Simulation summary

Q: What does r2SCAN give for hexagonal LaNi3Ge2 (P63/mmc)?
A: The G-modulus is 39.4 GPa, the Young's modulus E is 107 GPa, the Poisson's ratio σ is 0.36, the density ρ is 7.88 g/cm3, the bulk modulus B is 124 GPa and the Ranganathan–Ostoja-Starzewski anisotropy index is 1.1.

Task: estimate the r2SCAN+rVV10 result for C5H8O3S2 (P21/c).
Answer: valence-band separation E_v1 − E_v2 0.00 eV

Q: What does r2SCAN give for trigonal Tl3HoAs2O6 (P-3m1)?
A: The n(Tl 6s) per atom summed over filled states is 1.9, the centroid of the occupied Tl 6s PDOS (E_VBM = 0) is -3.66 eV, the n(Tl 6p) per atom summed over filled states is 0.6, the centroid of the occupied Tl 6p PDOS (E_VBM = 0) is -3.01 eV, the n(Ho 5d) per atom summed over filled states is 1.3 and the centroid of the occupied Ho 5d PDOS (E_VBM = 0) is -4.07 eV.

Task: estimate the r2SCAN result for HoPd2Si2 (I4/mmm) (remark: metallic, and in good metals electrons carry most of the heat).
Answer: K/G 2.49, longitudinal elastic wave velocity (v_l) 5.08 km s⁻¹, transverse sound velocity 2.60 km s⁻¹, v_m 2.91 km s⁻¹, θ_D 339 K and lower limit of lattice thermal conductivity 0.87 W/mK

Task: estimate the r2SCAN+U result for monoclinic Ni5Te2O12 (C2).
Answer: formation enthalpy -1.08 eV/atom

Q: What does r2SCAN give for orthorhombic Sc3Ag4Ge2Si2 (Immm)?
A: The mean Bader basin volume V_Bader of Sc is 12.2 Å³, the mean Bader basin volume V_Bader of Ag is 19.1 Å³, the mean Bader basin volume V_Bader of Ge is 24.6 Å³ and the mean Bader basin volume V_Bader of Si is 17.7 Å³.

Task: estimate the r2SCAN+rVV10 shifted to the HSE06 gap result for triclinic C24H32N10O10Zn (P-1).
Answer: RI at 589 nm (22° from the c axis) 1.51, refractive index n at 34° from [100] (λ = 589 nm) 1.85 and 589 nm refractive index along an indicatrix axis inclined at 8° to b 2.01

Task: estimate the r2SCAN+U result for orthorhombic LiScPu2O8 (Cmmm).
Answer: nearest-neighbour bond length d(Pu–O) 1.91 Å, nearest-neighbour bond length d(Sc–O) 2.04 Å and nearest-neighbour bond length d(Li–O) 2.10 Å

Task: estimate the HSE06 result for trigonal FrSm(SeO4)2 (P-3) (remark: 4f levels left out).
Answer: theoretical band gap 6.14 eV

Q: What does r2SCAN give for monoclinic ScTa2(P2O7)3 (P21/c)?
A: The density of states at the Fermi energy is 0.13 per eV per atom.

Task: estimate the r2SCAN result for Zr2AgZn (P4mm).
Answer: density of states at the Fermi energy 0.49 per eV per atom

Q: What does r2SCAN give for CrMnRh2 (P4/mmm) (remark: metallic, and in good metals electrons carry most of the heat)?
A: The K/G is 1.81, the longitudinal elastic wave velocity (v_l) is 5.61 km s⁻¹, the transverse sound velocity is 3.17 km s⁻¹, the v_m is 3.52 km s⁻¹, the θ_D is 439 K and the lower limit of lattice thermal conductivity is 1.2 W/mK.

Task: estimate the r2SCAN+rVV10 result for triclinic C12H16Br2O2 (P-1).
Answer: mean net atomic charge of C from Bader analysis 0.13 e, mean net atomic charge of H from Bader analysis 0.05 e, mean net atomic charge of O from Bader analysis -1.17 e and mean net atomic charge of Br from Bader analysis -0.05 e

Task: estimate the r2SCAN result for orthorhombic Ca2LaCu4Si4 (Immm) (remark: metallic, and in good metals electrons carry most of the heat).
Answer: K/G 1.89, longitudinal elastic wave velocity (v_l) 5.61 km s⁻¹, transverse sound velocity 3.12 km s⁻¹, v_m 3.48 km s⁻¹, θ_D 391 K and lower limit of lattice thermal conductivity 0.94 W/mK

Task: estimate the r2SCAN+rVV10 result for orthorhombic Sr2InN (Cmcm).
Answer: average interband ε₂ between 800 and 2500 nm 14

Task: estimate the r2SCAN result for tetragonal Ti3Si (P42/n).
Answer: mean net atomic charge of Ti from Bader analysis 0.77 e and mean net atomic charge of Si from Bader analysis -2.30 e

Q: What does r2SCAN give for triclinic Ti4SnO10 (P-1)?
A: The K/G is 1.90, the longitudinal elastic wave velocity (v_l) is 8.31 km s⁻¹, the transverse sound velocity is 4.62 km s⁻¹, the v_m is 5.15 km s⁻¹, the θ_D is 694 K and the lower limit of lattice thermal conductivity is 2.0 W/mK.

Q: What does r2SCAN+U give for monoclinic Li3In3CrCl8 (C2/m)?
A: The cell volume per atom is 24.2 Å³/atom.

Task: estimate the r2SCAN result for cubic Zr3Ni20B6 (Fm-3m).
Answer: Zr-4d N(E_F) per eV per Zr atom 0.69, Ni-3d N(E_F) per eV per Ni atom 0.64 and B-2p N(E_F) per eV per B atom 0.34

Task: estimate the r2SCAN result for hexagonal Y3CrGa3Ge2 (P-62m).
Answer: principal component of the electric field gradient at the gallium site -9.27 ×10²¹ V/m², EFG asymmetry (Ga) 0.21, Ga quadrupolar coupling magnitude 38.3 MHz, frequency of the uppermost Ga NQR line 19.3 MHz, principal component of the electric field gradient at the germanium site -10.7 ×10²¹ V/m² and EFG asymmetry (Ge) 0.00

Task: estimate the r2SCAN result for tetragonal ZrPd4Zn5 (P4/mmm).
Answer: mean Bader basin volume V_Bader of Zr 16.5 Å³, mean Bader basin volume V_Bader of Pd 17.0 Å³ and mean Bader basin volume V_Bader of Zn 12.7 Å³

Q: What does r2SCAN give for trigonal Pt2AuSn6 (P-31m)?
A: The cell volume per atom is 25.0 Å³/atom.

Task: estimate the r2SCAN+rVV10 result for monoclinic C6H6N4S2 (P21/c).
Answer: m_e* 4.10 mₑ

Task: estimate the r2SCAN+rVV10 result for C3H9Br2N (P21/c).
Answer: stiffness coefficient c44 5.6 GPa, stiffness coefficient c55 6.6 GPa, stiffness coefficient c66 6.7 GPa, stiffness coefficient c15 -1.0 GPa, stiffness coefficient c25 -0.5 GPa and stiffness coefficient c35 0.3 GPa